Computed values

Within PBE, neutral V_{N} (site 1 of 4) in NbMoN₂ (P3m1) (32-atom cell) is found to have a density of states within about 0.4 eV of the Fermi level of 0.365 states/eV per atom.

Neutral V_{As} in Mg₂AsI (R3m) (28-atom cell, from the pure elements) was studied in PBE, where its formation energy equals 2.6 eV.

CuAlHfTiO6 (R3) was studied in BLYP (remark: doubtful), where its mean electron effective mass equals 4.46 m_e.

zinc-blende aluminum arsenide (F4̄3m) was studied in PBEsol, where its density equals 3.691 g/cm³ and its mean distance from Al to its 4 nearest neighbours equals 2.460 Å. Measurements on it find a density of 3.76 g/cm³ (cubic, 300 K).

Within LDA, the (100) surface of WMoSi4 (C2/m) (7.8 Å film) is found to have a surface energy of 2.7 J/m2.

Within LDA (VWN), an isolated sheet of 1T-vanadium disulfide (1 layer) is found to have a density of states within about 0.2 eV of the Fermi level of 0.792 states/eV per atom.

B_{N} (next to 3 Hf and 3 Nb) in Hf₃ZrNb₄N₈ (P6̄m2) (1 in 16) was studied in PBEsol, where its substitution energy equals 2.2 eV.

Zn₃STe₂ (I4̄m2) was studied in SevenNet-l3i5 (machine-learned potential), where its shear modulus (Hill average) equals 21.87 GPa, its Young's modulus (Hill average) equals 57.57 GPa, its elastic constant C11 equals 84.99 GPa, its elastic constant C12 equals 26.34 GPa, its elastic constant C13 equals 44.07 GPa and its elastic constant C33 equals 70.69 GPa.

The (110) facet of IrMn (P4/mmm) (3.7 Å film) was studied in PBE, where its density of states within about 0.2 eV of the Fermi level equals 1.443 states/eV per atom and its spin polarisation near the Fermi level equals 26.16 %.

The (112̄0) facet of Cd₂Zn₃S₃Se₂ (R3m) (8.0 Å film) was studied in LDA, where its calculated band gap equals 1.9 eV.

ScIn₃Al₂N₆ (Cm) was studied in PET-OMAD-S (machine-learned potential), where its formation energy equals -0.7 eV/atom.

Mg₃Hg₃SeS₅ (Cm) was studied in PBE, where its energy of mixing from MgHgS2 and MgHgSe2 in the R3m structure equals 7.641 meV/atom and its hole mass (harmonic mean over directions) equals 0.266 m_e.